Simulation summary

[r²SCAN] pyrite-type SnO2, tantalum at the tin position (Ta_Sn), 1 out of 8: computed max. energy gap near EF = 1.849 eV, computed ε(lowest unoccupied) − ε(highest occupied) = 0.000 eV [measured: undoped SnO2 (tetragonal, P42/mnm): band gap 3.54 eV (300 K)]
[HSE06] ilmenite-type ZnTiO3 (space group R-3), sodium at the titanium position (Na_Ti), 1 out of 8: computed max. energy gap near EF = 2.550 eV, computed ε(lowest unoccupied) − ε(highest occupied) = 1.499 eV, total spin moment per cell = 3 Bohr magnetons, maximum local spin moment = 0.569 Bohr magnetons [measured: undoped ZnTiO3 (R-3): band gap 3.1 eV]
[HSE06] K4CdCl6 (space group R-3c): computed max. energy gap near EF = 5.464 eV, computed ε(lowest unoccupied) − ε(highest occupied) = 5.464 eV
[r²SCAN] monoclinic Cd4ZnS3Se2 (space group Cm): computed max. energy gap near EF = 1.319 eV, computed ε(lowest unoccupied) − ε(highest occupied) = 1.319 eV
[HISS] LaBrI2, selenium at the bromine position (Se_Br) in a sheet, 1 out of 8 (remark: doubtful): computed max. energy gap near EF = 2.129 eV
[PBE0] rhombohedral BiFeO3 (space group R3c): computed max. energy gap near EF = 4.246 eV, computed ε(lowest unoccupied) − ε(highest occupied) = 4.246 eV, maximum local spin moment = 4.066 Bohr magnetons [measured: ordered moment 3.8 μB (for Fe, approximate)]
[HSE06] orthorhombic WO3 (space group P2_12_12_1), tantalum at the tungsten position (Ta_W), 1 out of 8 (remark: doubtful: the cell isn't fully relaxed): computed max. energy gap near EF = 2.811 eV, computed ε(lowest unoccupied) − ε(highest occupied) = 0.000 eV [measured: undoped WO3 (γ, monoclinic I): band gap 2.6 eV (298 K)]
[r2SCAN0] Cd5ZnSe2Te4 (space group P3m1), Sb substituting for Te (site 2 of 4), 1 in 16 (remark: doubtful: a missing or small moment may come from starting with too little spin, or none): computed max. energy gap near EF = 0.940 eV, total spin moment per cell = 0.000 Bohr magnetons, maximum local spin moment = 0.000 Bohr magnetons
[r²SCAN] orthorhombic HZnOF (space group Pnma), mercury at the zinc position (Hg_Zn), 1 out of 8: computed max. energy gap near EF = 2.529 eV, computed ε(lowest unoccupied) − ε(highest occupied) = 2.529 eV [measured: undoped HZnOF (Pna21): optical gap 3.6 eV (298 K, direct transition assumed, UV-Vis Tauc plot)]
[optB88-vdW] La5AgS8 (space group I-4), neutral S vacancy (site 1 of 2), 28-atom cell: computed max. energy gap near EF = 0.752 eV, computed ε(lowest unoccupied) − ε(highest occupied) = 0.752 eV
[r2SCAN+rVV10] Ag4HgGe2S7 (space group Cc), Au substituting for Ag (site 2 of 4), 1 in 8: computed max. energy gap near EF = 1.147 eV, computed ε(lowest unoccupied) − ε(highest occupied) = 1.147 eV
[evGW@r2SCAN] InGa6P3As4 (space group P1), neutral P-on-As antisite (site 4 of 4), 28-atom cell: computed max. energy gap near EF = 1.540 eV, computed ε(lowest unoccupied) − ε(highest occupied) = 1.540 eV
[HSE06] orthorhombic CaF2 (space group Pnma), sodium at the calcium position (Na_Ca), 1 out of 8: computed max. energy gap near EF = 9.316 eV, computed ε(lowest unoccupied) − ε(highest occupied) = 0.339 eV, total spin moment per cell = 1 Bohr magnetons, maximum local spin moment = 0.360 Bohr magnetons [measured: undoped CaF2 (Fm-3m): band gap 12.6 eV]
[HSE06+D3(BJ)] orthorhombic WMoSSe3 (space group Pmm2): computed max. energy gap near EF = 1.188 eV, computed ε(lowest unoccupied) − ε(highest occupied) = 1.188 eV
[MN15] Mg3Cd5Se8 (space group Pm), neutral Se vacancy (site 2 of 6), 32-atom cell: computed max. energy gap near EF = 3.836 eV, computed ε(lowest unoccupied) − ε(highest occupied) = 3.836 eV
[LDA] tetragonal CsF2 (space group I4/mmm), potassium at the cesium position (K_Cs), 1 out of 18: computed max. energy gap near EF = 1.855 eV, computed ε(lowest unoccupied) − ε(highest occupied) = 1.855 eV